Calculated properties

Compound	Space group	System	Theory	Remark	Result
amorphous Ga2O3	-	O atom (bonded to 3 Ga; 3.69 Å from the defect) at an O vacancy (charge 0; the missing O was bonded to 3 Ga; nearest metals Ga at 1.5 Å, Ga at 1.6 Å, Ga at 2.1 Å, Ga at 3.2 Å and Ga at 3.4 Å)	DFT (r2SCAN)	not checked against measurements; a learned potential made the glass; with the core hole its sign may differ	initial-state O 1s core-level binding energy shift relative to the O average in the defect-free film 0.27 eV; O 1s binding energy shift in the initial-state approximation, relative to the same atom without the defect 0.15 eV
gaseous VOF	-	name: fluorooxovanadium	G0W0@ωB97X-D3(BJ)//ωB97X-D3(BJ)	not checked against measurements	IE of occupied level 7, numbered from the top with degenerate levels merged 34.8 eV
reaction Mo(CH2CHCH2)Cp(CO)2* + O* → Mo(CH2CHCH2)Cp(CO)* + CO2* on Mo(110) precovered with 9.1 O per nm²	-	surface cell area 1.75 nm²	harmonic transition-state theory on optB88-vdW//rev-vdW-DF2	the same calculation in rev-vdW-DF2 missed its lab check on clean surfaces' barriers; the barrier may be too high, as the path starts above the reactants' lowest state; a lower path, on which other bonds change too, may exist; no saddle, and the path may rise further; may be too fast, as any rise to the separated fragments isn't counted	common logarithm of the rate constant of the forward reaction in s⁻¹ per site, at 200 °C and unit coverages -4.9; common logarithm of the rate constant of the forward reaction in s⁻¹ per site, at 300 °C and unit coverages -1.7; common logarithm of the rate constant of the forward reaction in s⁻¹ per site, at 400 °C and unit coverages 0.6
N diffusion into the Si-terminated C49-TiSi2(021) surface	-	axes a < c < b, 1.2 N atoms/nm², from its most stable site up to 2.37 Å deep to that 2.37 to 4.73 Å deep	r2SCAN+rVV10 + harmonic transition-state theory on rescaled rev-vdW-DF2 geometries and vibrations	not checked against measurements; the real surface would probably be partly covered by its own adatoms	log₁₀(k/s⁻¹) at 200 °C -4.8; log₁₀(k/s⁻¹) at 300 °C -1.7; log₁₀(k/s⁻¹) at 400 °C 0.5
HgI2 as a crystalline solid	-	layered P42/nmc phase, primitive cell with Z = 2	PBE0-D4//rev-vdW-DF2	the same calculation in rev-vdW-DF2 missed its lab check on differences between like compounds; melting and decomposition are ignored; the volume may be wrong, to judge by measurements	decadic logarithm of the saturation pressure p_sat in Pa at 25 °C -4.1; decadic logarithm of the saturation pressure p_sat in Pa at 100 °C -0.7; decadic logarithm of the saturation pressure p_sat in Pa at 150 °C 0.9; decadic logarithm of the saturation pressure p_sat in Pa at 200 °C 2.2; temperature giving 1 Torr saturation vapor pressure over the solid 471 K
6-layer stack of BN in Ab Bc Ab Bc Ca Bc stacking	-	bottom-up stacking notation, uppercase anions	HSE06 on r2SCAN+rVV10 geometries	not checked against measurements	absolute K-point VBM position (referenced to the vacuum above) -6.504 eV; layer-projected weight of the valence band maximum (VBM) on layer 1 from the bottom 98 %; layer-projected weight of the valence band maximum (VBM) on layer 2 from the bottom 0.00 %; layer-projected weight of the valence band maximum (VBM) on layer 3 from the bottom 2 %; layer-projected weight of the valence band maximum (VBM) on layer 4 from the bottom 0.00 %; layer-projected weight of the valence band maximum (VBM) on layer 5 from the bottom 0.00 %
interstitial O atom near the interface of a GeO2 layer on Ge(001)	-	7.6 Å into the Ge from interface 1, bonded to 2 Ge at charge 0	HISS	one site in one model; shallow levels aren't counted	charge state of lowest formation energy over the whole Ge band gap 0.00 e
Ir(111)-(2×2)-O (0.25 ML O in fcc hollows) with 15.7 F per nm² adsorbed	-	removal of one surface atom as IrF6(g), 1.02 nm² surface cell	RPBE//r2SCAN+rVV10	not checked against measurements; a rebuilt layer, which a real surface needn't reach; an upper bound	removal energy at the easiest site found, with any ligands taken from the surface 0.74 eV
ZrN (zirconium mononitride)	Fm-3m, cubic	under uniaxial compression along [100], all other stress components relaxed	DFT (r2SCAN)	-	ΔV/V_0 at a compressive strain of 12% -7.1 %
lone Co adatom at a square-microfaceted A step on Rh(111)	-	-	r2SCAN+rVV10	this method missed its lab check on metal adatoms; the slab's magnetism may be an artefact	step-foot adsorption energy, E_ads = E(slab+atom) − E(slab) − E(atom) -4.852 eV
α-aluminium oxide	R-3c, rhombohedral	oxygen-site vacancy adjacent to a carbon dopant on an oxygen site, charge -1, C1 symmetry, local vibrational mode: the highest of 2	DFT (r2SCAN)	-	fractional contribution of the defect's carbon atom to the kinetic energy of the mode 0.82; modal KE fraction (Al neighbour, 1.85 Å from defect C) 0.08; modal KE fraction (Al neighbour, 1.88 Å from defect C) 0.03; polar angle θ of the displacement relative to c (defect C) 45 degrees
hexagonal lanthanum(III) oxide	P-3m1, trigonal	nitrogen dopant on an oxygen site, total magnetic moment 0 μB for q = +7 and 1 μB for q = +6, metastable configuration at q = +6	DFT (r2SCAN)	it has rearranged away from the named sites; one charge is never the lowest (negative U); an unsure charge correction; the carrier changes its orbital on the way; from an extrapolated curve; such barriers missed their lab check, and real ones can be far lower	classical electron capture barrier at charge +7 from the configuration coordinate diagram 0.02 eV
amorphous oxide of In and Ga in the atomic ratio 1:5	-	O atom (bonded to 3 Ga; 3.24 Å from the defect) at an O vacancy (charge 0; the missing O was bonded to 1 In and 2 Ga; nearest metals Ga at 1.5 Å, In at 1.8 Å, Ga at 2.3 Å, Ga at 3.2 Å and Ga at 3.4 Å)	DFT (r2SCAN)	such values missed their lab check; a learned potential made the glass	¹⁷O quadrupolar coupling constant C_Q 4.73 MHz; quadrupolar asymmetry parameter η_Q 0.59
praseodymium-doped ZrO2, monoclinic P21/c polymorph, 18.8% cation-site substitution, 4.69% of O sites vacant as compensation	-	zero external stress, random alloy modelled by one Zr26Pr6O61 SQS	DFT (PBEsol)	not checked against measurements	shortest edge length of the pseudo-cubic unit cell 5.222 angstrom; intermediate pseudocubic lattice constant 5.269 angstrom; maximum pseudocubic lattice parameter 5.346 angstrom
β-Ga2O3 (C2/m) with Re on 4.17% of the Ga sites (1.6×10²¹ cm⁻³)	-	periodic array of neutral dopants, site beside 6 O, at the undoped r2SCAN lattice, site symmetry m, no spin-orbit coupling	LAK on r2SCAN geometries	not checked against measurements; dopant states pin the Fermi level, so the carrier count is an estimate	mean energy of the second-lowest minority-spin rhenium d level in the conduction band above the valence band maximum 5.36 eV; E_bottom of the second-lowest minority-spin Re d level in the CB measured from the VBM 5.17 eV; E_top of the second-lowest minority-spin Re-d resonance in the conduction band, relative to the valence-band maximum 5.56 eV; filling of the second minority-spin Re d level counted up from the lowest, in the conduction band 0.0 %; on-site Re weight of the 2nd-lowest minority-spin Re d state in the CB 73 %
CuCl (110)	-	reaction Cu* + Cl* + en(g) → Cu vacancy + CuCl(en)(g) (en = ethylenediamine) at a top Cu atom (originally bonded to 3 Cl), 1.60 nm² surface cell	HSE06-D3(BJ)//r2SCAN+rVV10	not checked against measurements; the whole slab distorted, so it may not be the real surface	overall reaction energy per atom removed 0.99 eV